formula & symmetry & system & method & remark & result & measured \\
\hline
tetragonal Y$_{2}$Zn$_{2}$Al & No. 127 & (100)-oriented surface, film 13.8 angstroms in thickness & rMS-RPBEl & doubtful: it includes the strain energy of another functional's geometry & surface energy σ 1.22 J m-2 & - \\
In3Ga2Al3P8 & Pm & neutral Ga-on-Al antisite (site 3 of 3), 32-atom cell, from the pure elements & DFT-HSE06 & doubtful: it includes the strain energy of another functional's geometry & formation enthalpy 0.44 eV & - \\
orthorhombic Y$_{2}$PdAuAl$_{4}$ & No. 38 & - & DFT-PBEsol & - & Debye temperature Θ$_{D}$ from the average sound velocity 387.7 K & - \\
tetragonal Li$_{2}$O & No. 136 & (101)-oriented surface, film 12.4 angstroms in thickness & HISS & - & VBM depth below vacuum 5.45 eV & - \\
triclinic Cu$_{2}$ZrSTe$_{2}$ & No. 2 & neutral vacant Te site (Va$_\text{Te}$) (4-fold site), simulation box of 24 atoms & DFT-PBEsol & doubtful: the moment doesn't fit the electron count, so bands are partly filled on this k-mesh & M$_{tot}$ per cell 1.625 μ_B; max. atomic spin moment m$_{s}$ 0.478 μ_B & - \\
Fe5Pt6Ni & Cmmm & neutral Fe vacancy (site 1 of 3), 36-atom cell, from the pure elements & DFT-PBEsol & - & formation enthalpy 1.86 eV & - \\
hexagonal Mg$_{3}$Y$_{3}$Au$_{2}$Ga & No. 189 & (10-10)-oriented surface, film 19.7 angstroms in thickness & DFT-r2SCAN & - & surface energy σ 1.33 J m-2 & - \\
tetragonal Tl$_{6}$SI$_{4}$ & No. 128 & - & AK13 & - & calculated largest energy gap near the Fermi level 3.234 eV; calculated gap between the highest occupied and lowest unoccupied levels 3.234 eV & band gap = 2.04 eV \\
tetragonal KIn$_{2}$ClBr$_{2}$ & No. 139 & (110)-oriented surface, film 9.6 angstroms in thickness & DFT-HSE06 & - & VBM depth below vacuum 4.88 eV & - \\
monoclinic Ti$_{2}$HgBr$_{4}$ & No. 12 & (010)-oriented surface, film 5.2 angstroms in thickness & HISS & - & VBM depth below vacuum 4.88 eV & - \\
monoclinic Li$_{3}$ScBi$_{2}$ & No. 12 & - & DFT (LDA) & doubtful: the average over energy may be far from the value at the Fermi level itself, and can even change the other way & electronic DOS in a window of about ±0.4 eV centered on the Fermi energy 0.245 states/eV per atom & - \\
hexagonal NiCo$_{2}$Ge$_{2}$ & No. 187 & - & DFT-PBEsol & not the ground state & elastic constant C$_{13}$ 127.2 GPa; elastic constant C$_{33}$ 338.0 GPa; elastic constant C$_{44}$ 70.23 GPa; max. atomic spin moment m$_{s}$ 0.790 μ_B; Poisson's ratio (Voigt–Reuss–Hill average) 0.330; longitudinal wave speed c$_{L}$ in a polycrystal 5.660 km s⁻¹ & - \\
Sn5Ge2Si5 & P1 & Tl substituting for Sn (site 1 of 5), 1 in 10 & DFT-HSE06 & doubtful: it includes the strain energy of another functional's geometry & substitution energy E$_{sub}$ 0.98 eV & - \\
Sn2S3Te & - & neutral Sn vacancy (next to 5 S and 1 Te) in a sheet, 36-atom cell & DFT-HSE06 & doubtful & calculated largest energy gap near the Fermi level 0.872 eV & - \\
orthorhombic RaBiO$_{2}$I & No. 63 & - & DFT-HSE06 & - & calculated bandgap energy 3.91 eV & - \\
monoclinic Li$_{3}$LuBr$_{6}$ & No. 5 & - & DFT-r2SCAN & - & calculated largest energy gap near the Fermi level 5.049 eV; calculated gap between the highest occupied and lowest unoccupied levels 5.049 eV & - \\
tetragonal zircon BiVO$_{4}$ & - & (100)-oriented surface, film 3.7 angstroms in thickness & r2SCAN+D3(BJ)-ATM & - & surface energy σ 0.51 J m-2 & - \\
Cs2Rb2TeSSe4 & No. 8 & - & WC & doubtful: it includes the strain energy of another functional's geometry & formation energy from the elements -0.80 eV atom⁻¹ & - \\
IrCo2Ag & R-3m & - & vdW-DF-cx & - & calculated bandgap energy 0.00 eV & - \\
cubic V$_{2}$WFe & No. 225 & (110)-oriented surface, film 6.2 angstroms in thickness & r2SCAN+rVV10 & doubtful & WF 4.73 eV & - \\
monoclinic Sc$_{3}$Hf$_{2}$NbN$_{6}$ & No. 12 & - & DFT-PBEsol & - & atomic volume 11.1 Å^3/atom & - \\
triclinic ordered InP$_{0.5}$Sb$_{0.5}$ & No. 2 & neutral P-on-In antisite (P$_\text{In}$) (next to 1 P and 4 Sb), 36-atom supercell, referenced to the pure elements & PET-OMAD-S (machine-learned potential) & - & formation enthalpy 0.28 eV & - \\
orthorhombic Zr$_{3}$Ga$_{5}$ & No. 63 & - & DFT-r2SCAN & - & a 8.872 angstrom; unit-cell parameter b 7.105 angstrom; lattice parameter c 9.002 angstrom; density 7.283 g/cm³; nearest-neighbor distance averaged over all atoms 2.662 angstrom; closest atom–atom distance 2.579 angstrom & - \\
tetragonal Sr$_{2}$AlBiO$_{6}$ & No. 87 & (100)-oriented surface, film 11.1 angstroms in thickness & MACE-MPA-0 (machine-learned potential) & - & surface energy σ 0.74 J m-2 & - \\